{"compound": "Cd3AlB8", "space_group": "P6/mmm", "method": "PBEsol", "remark": "without LO-TO splitting", "highest zone-center phonon frequency [cm-1]": 878}
{"compound": "CsNa2As", "space_group": "Fm-3m", "method": "SOGGA", "remark": "without LO-TO splitting", "highest zone-center phonon frequency [cm-1]": 138}
{"compound": "TlGaSSe", "space_group": "C2/m", "system": "+3% strain applied along the [100] axis", "method": "rVV10", "remark": "without LO-TO splitting", "highest zone-center phonon frequency [cm-1]": 268}
{"compound": "In4GaAsSb4", "space_group": "R3m", "system": "pressure: 3 GPa", "method": "r2SCAN", "remark": "without LO-TO splitting", "highest zone-center phonon frequency [cm-1]": 225}
{"compound": "Mg3Ga3Si2TaO14", "space_group": "P321", "method": "PBEsol", "remark": "without LO-TO splitting", "highest zone-center phonon frequency [cm-1]": 994}
{"compound": "layered perovskite Rb2MgF4", "method": "r2SCAN", "remark": "without LO-TO splitting", "highest zone-center phonon frequency [cm-1]": 428}
{"compound": "Pd3Cu2Ge", "space_group": "Cmmm", "system": "-2% strain applied along the [010] axis", "method": "PBEsol", "remark": "without LO-TO splitting", "highest zone-center phonon frequency [cm-1]": 229}
{"compound": "ZrAgAu4", "space_group": "F-43m", "method": "PBEsol", "remark": "without LO-TO splitting", "highest zone-center phonon frequency [cm-1]": 258}
{"compound": "Cd2Ag3", "space_group": "Immm", "method": "r2SCAN", "remark": "without LO-TO splitting", "highest zone-center phonon frequency [cm-1]": 141}
{"compound": "HfAg5", "space_group": "P4/mmm", "method": "PBEsol", "remark": "without LO-TO splitting", "highest zone-center phonon frequency [cm-1]": 175}
{"compound": "sodium lanthanum titanate", "space_group": "R3", "method": "HSE12s", "remark": "doubtful; without LO-TO splitting", "highest zone-center phonon frequency [cm-1]": 878}
{"compound": "LaPdZnGe2", "space_group": "I-4m2", "method": "SevenNet-l3i5 (machine-learned potential)", "remark": "without LO-TO splitting", "highest zone-center phonon frequency [cm-1]": 217}
{"compound": "Sc2In2S", "space_group": "R-3m", "system": "-1% strain applied along the [11-20] axis", "method": "r2SCAN", "remark": "without LO-TO splitting", "highest zone-center phonon frequency [cm-1]": 362}
{"compound": "CuAl2AsS2", "space_group": "I-4m2", "system": "same cell size and shape as CuAl2AsSe2", "method": "HSE06", "remark": "without LO-TO splitting", "highest zone-center phonon frequency [cm-1]": 423}
{"compound": "NaMgBN2", "space_group": "I-4m2", "method": "PBEsol", "remark": "doubtful; without LO-TO splitting", "highest zone-center phonon frequency [cm-1]": 1688}
{"compound": "NaMgAs", "space_group": "R-3m", "method": "PBEsol", "remark": "without LO-TO splitting", "highest zone-center phonon frequency [cm-1]": 278}